DFT results

NbCoRuGa (F-43m) / DFT-r2SCAN / d_NN(Co–Ga): 2.63 Å / d_NN(Nb–Co): 2.63 Å / d_NN(Ru–Ga): 2.63 Å
C12H20Cl8N2Ni3O2 (No. 2) / r2SCAN+rVV10 / d_NN(H–O): 0.97 Å / d_NN(N–H): 1.03 Å / d_NN(H–C): 1.08 Å / NN C–C separation: 1.38 Å / d_NN(Ni–O): 2.05 Å / d_NN(H–Cl): 2.18 Å
K3Ag2HP4O14 (No. 2) / DFT-r2SCAN / d_NN(H–O): 1.20 Å / d_NN(P–O): 1.50 Å / d_NN(Ag–O): 2.13 Å / d_NN(K–O): 2.73 Å
FeN2F2 (C2/m) / r2SCAN+rVV10 / NN N–N separation: 1.08 Å / d_NN(Fe–F): 2.07 Å
Sc6Ir5Pt (Cmmm) / DFT-r2SCAN / d_NN(Sc–Ir): 2.78 Å / d_NN(Sc–Pt): 2.80 Å
Li2CuHfO4 (No. 119) / DFT-r2SCAN / d_NN(Cu–O): 2.06 Å / d_NN(Hf–O): 2.06 Å / d_NN(Li–O): 2.06 Å
K2Cu5(OH)4Cl8·2H2O (No. 7) / r2SCAN+U / d_NN(O–H): 0.97 Å / d_NN(Cu–O): 1.96 Å / d_NN(Cu–Cl): 2.21 Å / d_NN(K–O): 2.73 Å
MnGa2O4 (I-4) / r2SCAN+U / d_NN(Ga–O): 1.84 Å / d_NN(Mn–O): 2.08 Å
LaYMg14 (No. 187) / DFT-r2SCAN / NN Mg–Mg separation: 3.17 Å / d_NN(Y–Mg): 3.23 Å / d_NN(La–Mg): 3.29 Å
TlBaMoF6 (No. 163) / r2SCAN+U / d_NN(Mo–F): 2.07 Å / d_NN(Ba–F): 2.67 Å / d_NN(Tl–F): 2.72 Å
AgCu2F8 (No. 14) / DFT-r2SCAN / d_NN(Cu–F): 1.75 Å / d_NN(Ag–F): 2.10 Å
Zr4C2As (Cmcm) / DFT-r2SCAN / d_NN(Zr–C): 2.28 Å / d_NN(Zr–As): 2.66 Å
AgHfF5 (Immm) / DFT-r2SCAN / d_NN(Hf–F): 1.97 Å / d_NN(Ag–F): 2.33 Å
AlVW2O8 (No. 13) / r2SCAN+U / d_NN(W–O): 1.84 Å / d_NN(Al–O): 1.88 Å / d_NN(V–O): 1.98 Å
K7Cu3O8 (No. 2) / DFT-r2SCAN / d_NN(Cu–O): 1.81 Å / d_NN(K–O): 2.48 Å
C9H24Ga2N2 (P2/c) / r2SCAN+rVV10 / d_NN(H–C): 1.09 Å / d_NN(N–C): 1.47 Å / d_NN(Ga–C): 1.97 Å